Calculated properties

[r²SCAN+rVV10] OH-terminated α-cristobalite SiO2(101) with 4.9 single Si-OH groups per nm², band of the bend of OH bonded to Si (mixed with the Si-O stretch of OH bonded to Si; motion of the slab's own bonds; 4 modes per cell) at the reacting site before the step O-H* + RuCpEt(CO)2 → O-Ru(C5H5)(CO)2* + C2H6, lateral cell size 1.6 nm² (remark: such values missed their lab check in r2SCAN+rVV10): lowest harmonic frequency in the band = 980 cm⁻¹, highest harmonic frequency in the band = 985 cm⁻¹
[r²SCAN + transition-state theory with a kT/h prefactor] silicon dangling bond with one oxygen and two silicon neighbors close to the interface of a HfO2/SiO2 bilayer on Si(001) (model 2), 0.5 Å into the Si from interface 1, the upper (001) face of Si against SiO2, total charge -1, reaction: Si-H + H in a bond of the channel → bare Si + H2 (remark: one path at one site in one model; the bonds that change differ from those named; an end point may not be fully relaxed; the reactants have a lower arrangement; the same calculation in HSE06 missed its lab check): base-10 logarithm of the zero-point-corrected forward rate in s⁻¹ at 125 °C = 0.2, base-10 logarithm of the zero-point-corrected forward rate in s⁻¹ at 400 °C = 5.7
[optB88-vdW on rev-vdW-DF2 geometries] bare Pd(111) surface, ordered monolayer of the thiol C12H26S (R-SH → RS* + ½ H2, R = dodecyl) (remark: this kind of calculation missed its lab check; r2SCAN+rVV10's magnetism here may be an artefact): optimal packing density among 3.81, 4.36 and 5.09 (lowest energy per molecule) = 3.81 molecules/nm²
[r²SCAN+rVV10//rev-vdW-DF2] bond-breaking step CH3OH* → CH2OH* + hydrogen adatom on ruthenium (0001) with a preadsorbed CH2CHCHCH2 density of 2.0 nm⁻², simulation cell of 1.02 nm² in the surface plane (remark: the same calculation in rev-vdW-DF2 missed its lab check on clean surfaces' barriers; any barrier to entering the layer is left out): transition-state energy referenced to the vapor-phase reactant = 0.03 eV
[harmonic transition-state theory on r²SCAN+rVV10//rev-vdW-DF2] the reaction MoH2Cp2* → MoHCp2* + H* on Mo(321) (remark: the same calculation in rev-vdW-DF2 missed its lab check on barriers; an adsorbate's ring lies on the surface, and has nearly left its metal; the barrier may be too low, as DFT didn't follow the whole path; it probably has a faster way to split): log10 of the rate constant of the forward reaction in s⁻¹ at 200 °C = 13.0, log10 of the rate constant of the forward reaction in s⁻¹ at 300 °C = 13.0, log10 of the rate constant of the forward reaction in s⁻¹ at 400 °C = 13.0, log10(k_rev/s⁻¹) at 300 °C, per site at unit coverages = 1.8
[HSE06-D3(BJ)//r²SCAN+rVV10] NH2/H-terminated GaN(10-10) (one NH2 per surface Ga, one H per surface N), etch step *Ga + *NH + HF(g) + HF(g) → *Ga-F + *NH-H + HF(g) (HF splitting its H-F bond over Ga and NH, with a second HF as the proton's relay), periodic slab with a lateral area of 0.99 nm² (remark: not checked against measurements; other bonds change too): ΔE_rxn with reactants and products at infinite separation = -0.23 eV
[r²SCAN with HSE06 band edges] HZO [P-1, No. 2], As atom occupying an O lattice site, chemically ordered alloy, 2i lattice site, neighbour shell of 1 Hf, 2 Zr and 1 O with mean radius 2.20 Å, chemical potential limit most favourable to the defect (As: 0 eV, O: -4.18 eV, pure elements taken as zero) (remark: not checked against measurements): ΔE_f(q = -3) with the Fermi energy at the VBM = 18.96 eV
[binary-encounter-Bethe (BEB) theory on G0W0 levels//ωB97X-D3(BJ)] gaseous PtO2, name: platinum dioxide (remark: not checked against measurements): peak value of the total electron ionisation cross-section Q_ion = 8.07 Å², incident electron energy at maximum ionization cross section = 91 eV
[HSEsol] cuprite copper(I) oxide, H–Na defect pair (H_i–Na_Cu), most favourable atomic arrangement for each defect charge (remark: not checked against measurements): Ω_rel at q = 0 = 9.2 Å3
[r2SCAN] fluorine-modified reconstructed m-HfO2(001), with O replaced by 2 F (0.9 per 100 Å²), recoil ejection of HfF from the surface, HfF kicked as a unit along the outward surface normal, shared ligands included, bound by 5 Hf-O and 1 F-Hf bonds, Hf 1.20 Å below the topmost atom, 1.06 nm² supercell, T = 0 K: mean Hf–O anchoring bond length, pre-kick = 2.09 Å, F–Hf distance (bond to the surface, before recoil) = 2.06 Å, intra-group Hf-F bond length in the unkicked structure = 2.28 Å, Σq_Bader of the group before the kick = 1.84 e, Bader charge on the kicked Hf atom before the kick = 2.61 e, mean Bader charge on the bonded Hf neighbors before the kick = 2.60 e
[r²SCAN+rVV10] a shorted capacitor of polar (Pca21) Hf0.5Zr0.5O2 (001) on Ti-ended TiN(111) and under Au(111), 8 cation planes thick, ordered alloy, rock-salt TiN and fcc Au strained to fit the film, abrupt single-domain model, polarization counted from cubic fluorite, polarized away from the top interface, at the interface that the polarization points toward (remark: not checked against measurements; the film became distorted at an interface; the film reconstructed here): number of contacts per unit area between film O and electrode Ti atoms = 22.7 per nm², shortest O(film)–Ti(electrode) distance = 2.08 Å, interatomic distance averaged over O(film)···Ti(electrode) contacts = 2.18 Å, number of contacts per unit area between film Hf and electrode Ti atoms = 11.4 per nm², shortest Hf(film)–Ti(electrode) distance = 2.87 Å, interatomic distance averaged over Hf(film)···Ti(electrode) contacts = 3.21 Å
[r2SCAN] titanium silicocarbide [P63/mmc, No. 194], Ir atom occupying a C lattice site: q_Bader(Ir) = -1.64 e, Ir magnetic moment = 0 μB, defect relaxation volume = 18.4 Å3, shortest iridium-titanium distance = 2.25 Å, shortest iridium-silicon distance = 2.70 Å
[r²SCAN ΔSCF] h-BN [P63/mmc], Mg on B's site next to N on B's site, at the measured lattice, charge -1, atom: N with 3 N at 1.39 to 1.52 Å, part of the defect (remark: such values missed their lab check): N 1s binding energy shift with respect to the pristine bulk = 2.05 eV, initial-state contribution to the N 1s core-level shift relative to the perfect crystal = 2.34 eV, ΔE_B(N 1s) due to final-state effects (vs. the pristine host) = -0.29 eV
[r2SCAN] wurtzite aluminum nitride [P63mc, No. 186], N–Y defect pair (N_i–Y_Al), charge -3, atom: Al with 5 N at 1.91 to 2.02 Å, 2.0 Å from the defect: ground-state q_Bader(Al) = 2.42 e, Δq_Bader(Al) relative to the pristine bulk = 0.02 e
[HSE06 ΔSCF on r²SCAN+rVV10 geometries] OH-terminated bixbyite In2O3(111) with a bridging OH density of 3.4 nm⁻², F atom (in F5W; bonded to W; F-W 1.84 Å; one of 2 alike) of the adsorbed product of the step O-H* + WF6 → O-WF5* + HF, coverage 0.56 × 10¹⁴ cm⁻² (remark: not checked against measurements; the product may have lower forms; less sure, as electrons probably drifted into a level that the hole pulls down): chemical shift ΔE_b of the fluorine 1s binding energy relative to fluorine bonded to tungsten in WF6 vapour = -2.65 eV
[r²SCAN-D4//ωB97X-D3(BJ)] metathesis reaction CrO2Cl2 + AlI3 → CrO2ClI + AlClI2 in the gas phase (remark: not checked against measurements): ΔH_r(T = 298 K) = -21.3 kJ mol⁻¹
[HSE06] substitutional Se at one S site next to a vacant S site in the same S plane of freestanding single-layer 2H-WS2: stable charge state at midgap Fermi level = 0.00 e, highest stable charge state = 0.00 e, most negative stable charge state = -1 e
[r2SCAN] amorphous In-Ga-Zn oxide (In:Ga:Zn = 2:1:3), Zn atom (bonded to 4 O; 2.57 Å from the defect) at interstitial H (charge -1; as a hydroxyl; nearest metals Zn at 2.5 Å, Zn at 2.6 Å, In at 2.8 Å, Ga at 3.0 Å and In at 3.2 Å) (remark: such values missed their lab check; a learned potential made the glass; it may ionize in a larger cell; metals trap two of the electrons, and in HSE06 such forms are almost never as stable as charge +1; includes a lasting rearrangement of the glass; the sign means little, as η is near 1): ⁶⁷Zn quadrupole coupling C_Q (eQV_zz/h) = -22.5 MHz, EFG tensor asymmetry = 0.93
[LAK with a full core hole on r²SCAN geometries] amorphous mixed oxide of indium, gallium and zinc in the atomic proportions 2:3:1, O atom (neighbours Zn at 1.91 Å (which has 4 O), In at 2.09 Å (5 O), In at 2.11 Å (5 O); 2.46 Å from the defect) at an O vacancy (charge 0; the missing O was bonded to 2 In and 1 Ga; nearest metals Ga at 1.5 Å, In at 1.7 Å, In at 2.5 Å, Ga at 2.8 Å and Zn at 3.1 Å), 1 eV line broadening, absolute energy scale set by the measured peak of ZnO (remark: such values missed their lab check; a learned potential made the glass): X-ray absorption onset E_onset at the O K edge (0.25 Mb criterion) = 531.51 eV, center of mass of the O K-edge XAS spectrum between 528 and 548 eV = 538.28 eV, O K-edge XANES peak energy (peak 1 of 5) = 533.2 eV, position of the 2nd of 5 oxygen K-edge absorption peaks = 536.9 eV, O K-edge absorption peak energy (3rd of 5 peaks) = 539.7 eV, location of the 4th of 5 maxima in the O K-edge absorption cross-section = 544.4 eV
[HSE06-D3(BJ)//r²SCAN+rVV10] hydrogen-passivated Si(100)-2×1 surface with one H bonded to each dimer Si atom, reaction Si-H* + In(acac)3 → Si-In(acac)2* + Hacac (ligand exchange on a hydrogen-ended surface), periodic cell with a 1.18 nm² cross section (remark: its k-points omit Γ, so the gap may be too wide): calculated thin-slab E_g including surface states prior to reaction = 2.12 eV, highest occupied orbital energy E_HOMO of the unreacted slab (vacuum level at zero) = -5.50 eV, pre-reaction slab LUMO (vs. vacuum) = -3.38 eV, calculated HOMO–LUMO gap of the thin slab after reaction (including surface states, any gaseous by-product removed) = 2.13 eV, slab HOMO energy vs. vacuum after reaction (any gas-phase product removed) = -4.83 eV, E_LUMO of the reacted slab vs. vacuum (any gas-phase product removed) = -2.70 eV
[r2SCAN] Mn on the Mo site at the tetragonal MoSi2(110)/Ti(0001) coincidence interface, 1 solute per 0.71 nm², 4:9 surface unit cell match, twist angle 0.1°, Ti strain 2.8% and 2.5% (remark: not checked against measurements; an idealized interface, with no sites tried inside the Ti; the conductor would break within itself first): E_seg^FS, substitutional solute from bulk MoSi2 to the MoSi2 fracture surface (negative = bound) = -1.37 eV
[HSE06 on r²SCAN geometries] aluminum arsenide [F-43m, No. 216], As_Al at the As core of the perfect 60° dislocation, Burgers vector 1/2⟨110⟩, line along ⟨110⟩, glide plane (111), core structure: glide set, with a 5/7 ring and a single period, one defect per 16.1 Å of line (remark: the same calculation in r2SCAN missed its lab check in Si; includes the potential of a charged line, which depends on the cell): dislocation binding energy with the Fermi level at the middle of the band gap, positive if attractive, defect charge +1 in the bulk and +2 at the dislocation core = 0.79 eV, defect–dislocation binding energy for q = +2, positive for attraction = 1.14 eV, defect–dislocation binding energy for q = +1, positive for attraction = 0.73 eV
[rev-vdW-DF2] bond cleavage in adsorbed CNH2 yielding CNH* + H* on the Mo/Si termination of tetragonal MoSi2(110) (remark: this method missed its lab check): energy barrier for the surface reaction from the adsorbed initial state = 1.31 eV
[HSE06 (partly with r²SCAN force constants) + T-matrix] beta-Ga2O3 [C2/m], Au on Ga's site, octahedral Ga site, charge +2 (remark: not checked against measurements; the defect's scattering is probably a little low; a charged defect's resonance can depend on the cell's size): f_res,min from the phonon scattering phase shifts, sharp or broad resonance = 6.2 THz